Computed values

KRbSb2S4 (C2), Sb-site Sn (Sn_{Sb}) (site 2 of 2), 1 out of 8 / DFT (LDA) (remark: doubtful: it includes the strain energy of another functional's geometry) / substitution energy E_sub: 0.23 eV
Ga4In2Te3S3 (Cm), nanosheet, number of layers: 2 / vdW-DF3-opt1 (remark: doubtful) / VBM depth below vacuum: 5.74 eV
Fe13Ge3 (Pm-3m), Cu substituting for Ge, 1 in 6 / DFT (r2SCAN) / substitution energy E_sub: 0.57 eV
Pd3Ba4 (I-43d), neutral Pd vacancy (V_{Pd}), 28-atom simulation cell, Ba-rich chemical potentials / r2SCAN+SOC (remark: doubtful: it includes the strain energy of another functional's geometry) / defect formation energy: -0.17 eV
(110)-oriented RhIrMnHf surface (F-43m), 8.9 Å thick film / PBEsol+DMFT / maximum dynamically screened moment of a d shell in the paramagnetic state: 4.038 Bohr magnetons / instantaneous d-shell moment (maximum over sites): 4.126 Bohr magnetons
(10-10)-oriented Mg4Ca3 surface (P6_3/m), 8.1 Å thick film / TM / E_vac − EF: 2.87 eV
KRb2TiCl6 (R-3) / hybrid DFT (HSE06) / atomic volume: 31.1 Å3/atom
Sn6Rh6SbS5 (P-1), middle pair / DFT (r2SCAN) (remark: doubtful) / defect pairing energy (negative when pairing is favourable): 0.183 eV
(10-10)-oriented Cu3La2Si surface (P6_3/mmc), 14.3 Å thick film / vdW-DF3-opt1 / near-Fermi-level density of states (DOS, window half-width ≈ 0.2 eV): 0.647 states/eV per atom
InIr2Ti (I4/mmm), neutral In antisite on the Ti site (In_{Ti}), 32-atom host supercell / DFT (r2SCAN) / average nearest-neighbor outward relaxation at the defect site: 0.037 angstrom / largest atomic shift in the host crystal: 0.045 angstrom
CrNb4ZrC6 (P2/m), neutral interstitial C (C_{i}), 24-atom host supercell / HSE12s (remark: not the ground state) / near-Fermi-level density of states (DOS, window half-width ≈ 0.4 eV): 0.255 states/eV per atom / near-EF spin polarization: 2.17 % / total spin magnetic moment of the cell: 4.624 Bohr magnetons / largest atomic spin magnetic moment: 2.365 Bohr magnetons
IrYSi (Pnma), neutral Ir antisite on the Y site (Ir_{Y}), 24-atom host supercell / v2-sregTM / near-Fermi-level density of states (DOS, window half-width ≈ 0.4 eV): 0.376 states/eV per atom
HfKCl3 (P6_3/mmc) / SCAN (remark: doubtful) / near-Fermi-level density of states (DOS, window half-width ≈ 0.4 eV): 0.334 states/eV per atom
PtCo (P-3m1) / MACE-MPA-0 (machine-learned potential) / elastic constant C44: 20.78 GPa / Hill-averaged Poisson ratio: 0.384 / longitudinal sound velocity vl (polycrystalline): 4.393 km/s / isotropic aggregate VS: 1.904 km/s / Debye temperature from elastic constants: 267.1 K
PtK3H5 (P4/mbm), Pt-site Li (Li_{Pt}), 1 out of 4 / SCAN (remark: doubtful: it includes the strain energy of another functional's geometry) / substitution energy E_sub: 3.82 eV
Au2YBa (P4/mmm) / DFT (PBEsol) / near-Fermi-level density of states (DOS, window half-width ≈ 0.4 eV): 0.726 states/eV per atom